Simulation summary

*Rh(CH$_2$CHCH$_2$)$_3$ → *Rh(CH$_2$CHCH$_2$)$_2$(CH$_2$CHCH) + *H over Rh(211) | harmonic transition-state theory on optB88-vdW//rev-vdW-DF2 (remark: the same calculation in rev-vdW-DF2 missed its lab check on barriers; it probably has a faster way to split) | log10(k$_1$/s⁻¹), forward step, T = 200 °C: 8.2 | log10(k$_1$/s⁻¹), forward step, T = 300 °C: 9.0 | log10(k$_1$/s⁻¹), forward step, T = 400 °C: 9.6 | log10 of the reverse reaction rate per site in s⁻¹ at unit coverages and 300 °C: 4.1 | reactive sticking coefficient at 300 °C (log10): 0.0
reaction MoH* + H* → Mo* + H2* on Si-terminated hexagonal MoSi2(10-11) | harmonic transition-state theory on r²SCAN+rVV10//rev-vdW-DF2 (remark: the same calculation in rev-vdW-DF2 missed its lab check on barriers; probably too high; only an estimate, as no saddle converged) | log10 of the forward rate constant in site⁻¹ s⁻¹ at 200 °C and unit coverages: 5.9 | log10 of the forward rate constant in site⁻¹ s⁻¹ at 300 °C and unit coverages: 7.9 | log10 of the forward rate constant in site⁻¹ s⁻¹ at 400 °C and unit coverages: 9.2 | log10 of the reverse reaction rate per site in s⁻¹ at unit coverages and 300 °C: 13.1
dissociation of OH* into H* and O* on Si-terminated C49 TiSi$_2$(021) (lattice parameters a < c < b) | harmonic transition-state theory on optB88-vdW//rev-vdW-DF2 (remark: the same calculation in rev-vdW-DF2 missed its lab check on barriers) | log10(k$_1$/s⁻¹), forward step, T = 200 °C: 5.6 | log10(k$_1$/s⁻¹), forward step, T = 300 °C: 6.9 | log10(k$_1$/s⁻¹), forward step, T = 400 °C: 7.8 | log10 of the reverse reaction rate per site in s⁻¹ at unit coverages and 300 °C: 2.0
Ir(acac)2 → Ir(acac) + acac (all species adsorbed on Ir(111)), acac: acetylacetonate | harmonic transition-state theory on optB88-vdW//rev-vdW-DF2 (remark: the same calculation in rev-vdW-DF2 missed its lab check on barriers; the barrier may be too low, as DFT didn't follow the whole path; DFT didn't follow the whole path; the saddle is mainly another motion than the bond's breaking) | log10(k$_1$/s⁻¹), forward step, T = 200 °C: 5.3 | log10(k$_1$/s⁻¹), forward step, T = 300 °C: 7.1 | log10(k$_1$/s⁻¹), forward step, T = 400 °C: 8.3 | log10 of the reverse reaction rate per site in s⁻¹ at unit coverages and 300 °C: 6.6
elementary step CNH* → NH* + C* on TaSi$_2$(10-12) with Si termination | harmonic transition-state theory on rev-vdW-DF2 (remark: this method missed its lab check on barriers; the barrier may be far too high, as the path may not begin at the reactant's lowest pose) | log10(k$_1$/s⁻¹), forward step, T = 200 °C: 1.9 | log10(k$_1$/s⁻¹), forward step, T = 300 °C: 3.9 | log10(k$_1$/s⁻¹), forward step, T = 400 °C: 5.4
Ta(NH$_3$)I* → TaI* + NH$_3$* on the N-terminated ε-TaN(10-11) surface | harmonic transition-state theory on RPBE//rev-vdW-DF2 | log10(k$_1$/s⁻¹), forward step, T = 200 °C: 6.1 | log10(k$_1$/s⁻¹), forward step, T = 300 °C: 7.1 | log10(k$_1$/s⁻¹), forward step, T = 400 °C: 7.8 | log10 of the reverse reaction rate per site in s⁻¹ at unit coverages and 300 °C: 4.1
reaction AlCpI2* → AlCpI* + I* on Al-terminated Al3Ti(110) | harmonic transition-state theory on rev-vdW-DF2 (remark: this method missed its lab check on barriers; no saddle was found on the path) | log10(k$_1$/s⁻¹), forward step, T = 200 °C: 12.8 | log10(k$_1$/s⁻¹), forward step, T = 300 °C: 12.9 | log10(k$_1$/s⁻¹), forward step, T = 400 °C: 13.1 | log10 of the reverse reaction rate per site in s⁻¹ at unit coverages and 300 °C: 13.1 | reactive sticking coefficient at 300 °C (log10): 0.0
elementary step COH* → OH* + C* on CoSi$_2$(111) with Si termination | harmonic transition-state theory on r²SCAN+rVV10//rev-vdW-DF2 (remark: the same calculation in rev-vdW-DF2 missed its lab check on barriers) | log10(k$_1$/s⁻¹), forward step, T = 200 °C: 1.7 | log10(k$_1$/s⁻¹), forward step, T = 300 °C: 3.7 | log10(k$_1$/s⁻¹), forward step, T = 400 °C: 5.0
reaction Mo(CH2CHCH2)(Cp)* → Mo(Cp)* + CH2CHCH2* on Mo(110) | harmonic transition-state theory on rev-vdW-DF2 (remark: this method missed its lab check on barriers) | log10(k$_1$/s⁻¹), forward step, T = 200 °C: 6.8 | log10(k$_1$/s⁻¹), forward step, T = 300 °C: 8.0 | log10(k$_1$/s⁻¹), forward step, T = 400 °C: 8.7 | log10 of the reverse reaction rate per site in s⁻¹ at unit coverages and 300 °C: 5.5
transfer of one chlorine atom from SiCl$_2$N(C(CH$_3$)(NCH$_3$))(CH$_3$)* to the Si-terminated (011) face of RhSi (MnP structure, b < a < c) to leave SiClN(C(CH$_3$)(NCH$_3$))(CH$_3$)* | harmonic transition-state theory on rev-vdW-DF2 (remark: this method missed its lab check on barriers) | log10(k$_1$/s⁻¹), forward step, T = 200 °C: 12.3 | log10(k$_1$/s⁻¹), forward step, T = 300 °C: 12.3 | log10(k$_1$/s⁻¹), forward step, T = 400 °C: 12.4 | log10 of the reverse reaction rate per site in s⁻¹ at unit coverages and 300 °C: 7.0
scission of surface-bound CH$_3$CH into surface-bound CH$_3$ and CH on the N/Ti termination of TiN(100) | harmonic transition-state theory on RPBE//rev-vdW-DF2 | log10(k$_1$/s⁻¹), forward step, T = 200 °C: -0.4 | log10(k$_1$/s⁻¹), forward step, T = 300 °C: 2.0 | log10(k$_1$/s⁻¹), forward step, T = 400 °C: 3.8 | log10 of the reverse reaction rate per site in s⁻¹ at unit coverages and 300 °C: 4.5
*CCHCHCHC → *CCHCCHC + *H over Co(0001) | harmonic transition-state theory on rev-vdW-DF2 (remark: this method missed its lab check on barriers) | log10(k$_1$/s⁻¹), forward step, T = 200 °C: 3.9 | log10(k$_1$/s⁻¹), forward step, T = 300 °C: 5.4 | log10(k$_1$/s⁻¹), forward step, T = 400 °C: 6.5 | log10 of the reverse reaction rate per site in s⁻¹ at unit coverages and 300 °C: 8.9
CH$_3$F_ads → CH$_3$_ads + F_ads on silicon-terminated tetragonal WSi$_2$(112) | harmonic transition-state theory on optB88-vdW//rev-vdW-DF2 (remark: the same calculation in rev-vdW-DF2 missed its lab check on barriers) | log10(k$_1$/s⁻¹), forward step, T = 200 °C: 7.7 | log10(k$_1$/s⁻¹), forward step, T = 300 °C: 8.5 | log10(k$_1$/s⁻¹), forward step, T = 400 °C: 9.0 | log10 of the reverse reaction rate per site in s⁻¹ at unit coverages and 300 °C: -17.4 | reactive sticking coefficient at 300 °C (log10): -3.4
CH$_3$C(ads) → CH$_2$C(ads) + H(ads) on Si-terminated PtSi(011) (axes b < a < c) | harmonic transition-state theory on r²SCAN+rVV10//rev-vdW-DF2 (remark: the same calculation in rev-vdW-DF2 missed its lab check on barriers; the surface itself rearranges) | log10(k$_1$/s⁻¹), forward step, T = 200 °C: 4.0 | log10(k$_1$/s⁻¹), forward step, T = 300 °C: 5.5 | log10(k$_1$/s⁻¹), forward step, T = 400 °C: 6.6 | log10 of the reverse reaction rate per site in s⁻¹ at unit coverages and 300 °C: 3.4
SiCl$_2$N(CH$_3$)$_2$* → SiClN(CH$_3$)$_2$* + Cl* on the Si-terminated Mo$_3$Si(110) surface | harmonic transition-state theory on rev-vdW-DF2 (remark: this method missed its lab check on barriers) | log10(k$_1$/s⁻¹), forward step, T = 200 °C: 9.0 | log10(k$_1$/s⁻¹), forward step, T = 300 °C: 9.7 | log10(k$_1$/s⁻¹), forward step, T = 400 °C: 10.2 | log10 of the reverse reaction rate per site in s⁻¹ at unit coverages and 300 °C: 9.8
reaction Al(CH3CH(CH2)CH3)I* → Al(CH3CH(CH2)CH3)* + I* on Al-terminated θ-CuAl2(001) | harmonic transition-state theory on optB88-vdW//rev-vdW-DF2 (remark: the same calculation in rev-vdW-DF2 missed its lab check on barriers) | log10(k$_1$/s⁻¹), forward step, T = 200 °C: 9.7 | log10(k$_1$/s⁻¹), forward step, T = 300 °C: 10.3 | log10(k$_1$/s⁻¹), forward step, T = 400 °C: 10.6 | log10 of the reverse reaction rate per site in s⁻¹ at unit coverages and 300 °C: 12.7
CH$_3$C(C)CCH$_2$* → CH$_3$CC* + CH$_2$C* on Ru(0001) | harmonic transition-state theory on optB88-vdW//rev-vdW-DF2 (remark: the same calculation in rev-vdW-DF2 missed its lab check on barriers) | log10(k$_1$/s⁻¹), forward step, T = 200 °C: 3.9 | log10(k$_1$/s⁻¹), forward step, T = 300 °C: 5.6 | log10(k$_1$/s⁻¹), forward step, T = 400 °C: 6.8 | log10 of the reverse reaction rate per site in s⁻¹ at unit coverages and 300 °C: 3.3
the reaction CC(O)O* → CO2* + C* on Cu(111) | harmonic transition-state theory on RPBE//rev-vdW-DF2 | log10(k$_1$/s⁻¹), forward step, T = 200 °C: 6.3 | log10(k$_1$/s⁻¹), forward step, T = 300 °C: 7.6 | log10(k$_1$/s⁻¹), forward step, T = 400 °C: 8.5 | log10 of the reverse reaction rate per site in s⁻¹ at unit coverages and 300 °C: 6.5
*NH$_2$N → *NHN + *H over W(110) | harmonic transition-state theory on RPBE//rev-vdW-DF2 | log10(k$_1$/s⁻¹), forward step, T = 200 °C: 3.2 | log10(k$_1$/s⁻¹), forward step, T = 300 °C: 5.0 | log10(k$_1$/s⁻¹), forward step, T = 400 °C: 6.3 | log10 of the reverse reaction rate per site in s⁻¹ at unit coverages and 300 °C: -1.4
the reaction MoO(NH)(OH)* → Mo(NH)(OH)* + O* on Mo/N-terminated β-Mo2N(001) | harmonic transition-state theory on optB88-vdW//rev-vdW-DF2 (remark: the same calculation in rev-vdW-DF2 missed its lab check on barriers) | log10(k$_1$/s⁻¹), forward step, T = 200 °C: 3.8 | log10(k$_1$/s⁻¹), forward step, T = 300 °C: 5.4 | log10(k$_1$/s⁻¹), forward step, T = 400 °C: 6.5 | log10 of the reverse reaction rate per site in s⁻¹ at unit coverages and 300 °C: 7.0
surface dissociation step CH$_3$CH$_2$CH$_2$* + * → CH$_3$CHCH$_2$* + H* on Al/Ni-terminated NiAl(110) | harmonic transition-state theory on rev-vdW-DF2 (remark: this method missed its lab check on barriers) | log10(k$_1$/s⁻¹), forward step, T = 200 °C: 6.7 | log10(k$_1$/s⁻¹), forward step, T = 300 °C: 7.8 | log10(k$_1$/s⁻¹), forward step, T = 400 °C: 8.5 | log10 of the reverse reaction rate per site in s⁻¹ at unit coverages and 300 °C: 7.4
surface dissociation step C$_2$H$_2$* + * → CHC* + H* on Al/Rh-terminated RhAl(110) | harmonic transition-state theory on r²SCAN+rVV10//rev-vdW-DF2 (remark: the same calculation in rev-vdW-DF2 missed its lab check on barriers) | log10(k$_1$/s⁻¹), forward step, T = 200 °C: -1.1 | log10(k$_1$/s⁻¹), forward step, T = 300 °C: 1.6 | log10(k$_1$/s⁻¹), forward step, T = 400 °C: 3.5 | log10 of the reverse reaction rate per site in s⁻¹ at unit coverages and 300 °C: 4.0 | reactive sticking coefficient at 300 °C (log10): 0.0
the reaction AlHF* → AlF* + H* on Al-terminated RuAl(100) | harmonic transition-state theory on RPBE//rev-vdW-DF2 | log10(k$_1$/s⁻¹), forward step, T = 200 °C: 4.9 | log10(k$_1$/s⁻¹), forward step, T = 300 °C: 6.3 | log10(k$_1$/s⁻¹), forward step, T = 400 °C: 7.3 | log10 of the reverse reaction rate per site in s⁻¹ at unit coverages and 300 °C: 10.1
SiHI(ads) → SiH(ads) + I(ads) on Si-terminated IrSi(011) (axes b < a < c) | harmonic transition-state theory on r²SCAN+rVV10//rev-vdW-DF2 (remark: the same calculation in rev-vdW-DF2 missed its lab check on barriers) | log10(k$_1$/s⁻¹), forward step, T = 200 °C: 8.3 | log10(k$_1$/s⁻¹), forward step, T = 300 °C: 9.1 | log10(k$_1$/s⁻¹), forward step, T = 400 °C: 9.7 | log10 of the reverse reaction rate per site in s⁻¹ at unit coverages and 300 °C: 9.8